DFT results

## PtBi2 (I4/mmm)
PBE+D3(BJ) results
unit-cell edge length a: 3.394 Å
cell parameter along the c axis: 12.62 Å
density ρ: 14.00 g/cm3
mean NN distance: 2.971 Å
minimum distance from Bi to its nearest neighbors: 2.971 Å
d_max from Bi to its first coordination shell: 2.971 Å
experiment: PtBi2 (pyrite, Pa-3): density = 13.526 g/cm³ (298 K)

## CoFe3B4 (Pm), (010) plane strained biaxially by -3.6%
DFT (PBE) results
unit-cell edge length a: 3.828 Å
length of lattice vector b: 3.105 Å
cell parameter along the c axis: 5.175 Å
density ρ: 7.281 g/cm3
mean NN distance: 1.950 Å
minimum distance from B to its nearest neighbors: 1.848 Å